low-density amorphous structure of InGaZnO4 at 4.75 grams per cubic centimetre, O atom (bonded to 1 In and 2 Ga; 2.45 Å from the defect) at an O vacancy (charge +2; the missing O was bonded to 3 In; nearest metals In at 2.2 Å, In at 2.3 Å, In at 2.6 Å, Ga at 3.3 Å and Zn at 3.7 Å)
functional: HSE06 on r2SCAN geometries
remark: such values missed their lab check; a learned potential made the glass; includes a lasting rearrangement of the glass
electric quadrupole coupling constant C_Q of the O-17 nucleus: 3.20 MHz

In2O3 (amorphous), O atom (bonded to 4 In; 1.93 Å from the defect) at interstitial H (charge +1; as a hydroxyl; nearest metals In at 2.5 Å, In at 2.5 Å, In at 2.6 Å, In at 2.7 Å and In at 2.8 Å)
functional: r2SCAN meta-GGA
remark: such values missed their lab check; a learned potential made the glass
electric quadrupole coupling constant C_Q of the O-17 nucleus: 1.65 MHz
EFG tensor asymmetry: 0.44

amorphous In-Zn oxide (In:Zn = 1:3), O atom (bonded to 2 In and 2 Zn at 1.94 to 2.21 Å), defect-free, quenched sample 4
functional: r2SCAN with semicore states
remark: such values missed their lab check; a learned potential made the glass
electric quadrupole coupling constant C_Q of the O-17 nucleus: -0.95 MHz

a-InGaZnO (In:Ga:Zn = 2:1:2), O atom (bonded to 1 In and 3 Zn; 3.74 Å from the defect) at interstitial H (charge -1; as a hydroxyl; nearest metals Zn at 2.4 Å, Zn at 2.4 Å, Zn at 2.6 Å, In at 2.9 Å and In at 3.0 Å)
functional: LAK on r2SCAN geometries
remark: such values missed their lab check; a learned potential made the glass; it may ionize in a larger cell; metals trap two of the electrons, and in HSE06 such forms are almost never as stable as charge +1; includes a lasting rearrangement of the glass
electric quadrupole coupling constant C_Q of the O-17 nucleus: -2.30 MHz

amorphous oxide of In and Ga in the atomic ratio 2:1, O atom (bonded to 2 In and 2 Ga at 1.83 to 2.50 Å), defect-free, quenched sample 2
functional: HSE06 on r2SCAN geometries
remark: such values missed their lab check; a learned potential made the glass
electric quadrupole coupling constant C_Q of the O-17 nucleus: -3.22 MHz

a-InGaZnO (In:Ga:Zn = 2:2:1), O atom (bonded to 1 In, 1 Ga and 1 Zn; 3.02 Å from the defect) at interstitial H (charge +1; as a hydroxyl; nearest metals Ga at 2.5 Å, In at 2.7 Å, Ga at 2.8 Å, Zn at 2.8 Å and In at 2.9 Å)
functional: HSE06 on r2SCAN geometries
remark: such values missed their lab check; a learned potential made the glass
electric quadrupole coupling constant C_Q of the O-17 nucleus: 3.76 MHz

amorphous In-Ga-Zn oxide (In:Ga:Zn = 1:2:1), O atom (bonded to 1 In, 1 Ga and 1 Zn; 3.66 Å from the defect) at interstitial H (charge +1; as a hydroxyl; nearest metals Zn at 2.4 Å, Ga at 2.4 Å, In at 2.4 Å, Ga at 2.8 Å and In at 2.8 Å)
functional: r2SCAN meta-GGA
remark: such values missed their lab check; a learned potential made the glass
electric quadrupole coupling constant C_Q of the O-17 nucleus: 3.91 MHz
EFG tensor asymmetry: 0.34

a-InGaZnO (In:Ga:Zn = 4:2:3), O atom (bonded to 2 In and 1 Ga at 1.87 to 2.07 Å), defect-free, quenched sample 6
functional: LAK on r2SCAN geometries
remark: such values missed their lab check; a learned potential made the glass
electric quadrupole coupling constant C_Q of the O-17 nucleus: 5.51 MHz

a-InGaZnO (In:Ga:Zn = 3:1:1), O atom (bonded to 3 In and 1 Zn at 2.00 to 2.53 Å), defect-free, quenched sample 4
functional: r2SCAN meta-GGA
remark: such values missed their lab check; a learned potential made the glass
electric quadrupole coupling constant C_Q of the O-17 nucleus: -2.15 MHz
EFG tensor asymmetry: 0.83

amorphous In-Ga-Zn oxide (In:Ga:Zn = 1:1:2), O atom (bonded to 1 In, 2 Ga and 1 Zn; 3.92 Å from the defect) at an O vacancy holding one H (charge -1; as H on metal; the missing O was bonded to 2 In and 2 Zn; nearest metals In at 1.7 Å, Zn at 1.9 Å, Zn at 2.0 Å, Zn at 2.6 Å and Zn at 3.3 Å)
functional: HSE06 on r2SCAN geometries
remark: such values missed their lab check; a learned potential made the glass; it may ionize in a larger cell; metals trap two of the electrons, and in HSE06 such forms are almost never as stable as charge +1; includes a lasting rearrangement of the glass
electric quadrupole coupling constant C_Q of the O-17 nucleus: 2.99 MHz

a-InGaZnO (In:Ga:Zn = 1:3:2), O atom (bonded to 1 Ga and 2 Zn; 3.25 Å from the defect) at interstitial H (charge -1; as H on metal; nearest metals Zn at 1.7 Å, Zn at 2.1 Å, Ga at 2.5 Å, In at 3.2 Å and Zn at 3.4 Å)
functional: r2SCAN meta-GGA
remark: such values missed their lab check; a learned potential made the glass; usually not the lowest form at this charge; the sign means little, as η is near 1
electric quadrupole coupling constant C_Q of the O-17 nucleus: 3.39 MHz
EFG tensor asymmetry: 0.98

amorphous oxide of In and Zn in the atomic ratio 1:5, O atom (bonded to 1 In and 4 Zn; 2.63 Å from the defect) at interstitial H (charge -1; as H on metal; nearest metals Zn at 1.6 Å, Zn at 1.7 Å, Zn at 2.7 Å, Zn at 2.8 Å and In at 2.8 Å)
functional: LAK on r2SCAN geometries
remark: such values missed their lab check; a learned potential made the glass; usually not the lowest form at this charge
electric quadrupole coupling constant C_Q of the O-17 nucleus: -1.78 MHz

a-InGaZnO (In:Ga:Zn = 1:4:1), O atom (bonded to 1 In and 3 Ga; to 1 In and 2 Ga without the defect; 2.84 Å from the defect) at interstitial H (charge -1; as H on metal; nearest metals Ga at 1.6 Å, Ga at 1.7 Å, Ga at 2.9 Å, Ga at 3.1 Å and Ga at 3.2 Å)
functional: r2SCAN meta-GGA
remark: such values missed their lab check; a learned potential made the glass; usually not the lowest form at this charge
electric quadrupole coupling constant C_Q of the O-17 nucleus: 2.27 MHz
EFG tensor asymmetry: 0.75

amorphous oxide of In and Ga in the atomic ratio 1:5, O atom (bonded to 1 In and 2 Ga; 2.67 Å from the defect) at an O vacancy holding one H (charge +1; as H on metal; the missing O was bonded to 3 Ga; nearest metals Ga at 1.8 Å, Ga at 1.8 Å, Ga at 2.2 Å, Ga at 3.5 Å and Ga at 3.9 Å)
functional: LAK on r2SCAN geometries
remark: such values missed their lab check; a learned potential made the glass
electric quadrupole coupling constant C_Q of the O-17 nucleus: 5.28 MHz

a-InGaZnO (In:Ga:Zn = 1:3:6), O atom (bonded to 1 In, 1 Ga and 1 Zn; 3.44 Å from the defect) at interstitial H (charge -1; as H on metal; nearest metals Ga at 1.6 Å, In at 2.4 Å, Zn at 2.9 Å, Ga at 2.9 Å and Ga at 3.0 Å)
functional: HSE06 on r2SCAN geometries
remark: such values missed their lab check; a learned potential made the glass; usually not the lowest form at this charge
electric quadrupole coupling constant C_Q of the O-17 nucleus: 6.09 MHz

amorphous oxide of In and Zn in the atomic ratio 5:1, O atom (bonded to 4 In; 3.12 Å from the defect) at an O vacancy (charge 0; the missing O was bonded to 4 In; nearest metals In at 2.0 Å, In at 2.1 Å, In at 2.3 Å, In at 2.4 Å and In at 3.5 Å)
functional: LAK on r2SCAN geometries
remark: such values missed their lab check; a learned potential made the glass; it may ionize in a larger cell; the sign means little, as η is near 1
electric quadrupole coupling constant C_Q of the O-17 nucleus: 0.95 MHz